MgInBr3 (R3m) / r2SCAN+rVV10 / theoretical smallest direct gap: 3.62 eV
Ca₂Hg₂Te (R3̄m) / r²SCAN / crystal density: 6.96 g/cm3 / ΔE vs. competing phases: 118 meV atom⁻¹ / cohesive energy of the solid: 2.44 eV per atom / N(E_F): 0.33 per eV per atom
H₄Mg₂NiTi (P4/mmm) / PBEsol / net magnetic moment μ: 0.00 Bohr magnetons per atom
LiO₂RbSn (C2/m) / rev-vdW-DF2 / mean atomic volume: 18.9 A^3/atom